1. HgZn3S2Se2 [P3m1]: MACE-MPA-0 (machine-learned potential) (remark: without LO-TO splitting) highest zone-center phonon 301 cm-1
2. HfMoN2 [P-6m2]: DFT-PBEsol (remark: without LO-TO splitting) highest zone-center phonon 608 cm-1